Compound; Symmetry; System; Functional; Remark; Result
InGaZnO4; P2/m; F-Sn pair (F_i–Sn_In), ordered mixed crystal; HSE06 hybrid DFT; "Sn_In–F_i(+2) can rearrange into a lower defect; Sn_In–F_i(+1) is lower with its parts further apart; the host may rearrange around Sn_In–F_i(+1); Sn_In–F_i can rearrange into a lower defect"; "transition level above valence band (+2/+1) 0.05 eV; transition level below conduction band (+2/+1) 2.93 eV"
calcite-type ScBO3; R-3c; N on O's site; r²SCAN with HSE06 band edges; further charges may be stable; "unpaired electrons (charge +3) 0.00; unpaired electrons (charge +2) 1; unpaired electrons (charge 0) 1; unpaired electrons (charge -1) 0.00"
La2Si2O7; P1; Zr incorporated on the La sublattice (Zr_La), 1a position with (x, y, z) = (0.31, 0.0, 0.49); HSE06 hybrid DFT; -; "transition level above valence band (+1/0) 4.93 eV; transition level below conduction band (+1/0) 1.23 eV; transition level above valence band (0/-1) 5.88 eV; transition level below conduction band (0/-1) 0.28 eV"
MgCdTe2; Pmc21; Li incorporated on the Cd sublattice (Li_Cd), at the chemical potential limit most favorable to the defect; r²SCAN+rVV10 with HSE06 band edges; further charges may be stable; "formation energy with Fermi level at valence band top (charge +1) 1.33 eV; formation energy with Fermi level at valence band top (charge 0) 1.04 eV; formation energy with Fermi level at valence band top (charge -1) 1.38 eV"
chalcopyrite CuAlS2(110) surface; I-42d; terminated by CuAlS2 over CuAlS2, from the bulk band edges; HSE06 hybrid DFT; -; electron affinity 3.19 eV
Al2SiTe(101) surface; I-42d; terminated by a half-occupied layer of Al over Te; r²SCAN+rVV10; -; surface energy 0.93 J/m²
reidite (ZrSiO4); -; antisite Si on the Zr sublattice (Si_Zr), at the chemical potential limit most favorable to the defect; r²SCAN with HSE06 band edges; -; formation energy with Fermi level in mid gap 4.71 eV
Sr2Bi2O7; Imma; Sn incorporated on the Bi sublattice (Sn_Bi), defect at 4d (0.25, 0.25, 0.75), referenced to the host's decomposition phases; r²SCAN with HSE06 band edges; -; formation energy with Fermi level in mid gap 1.43 eV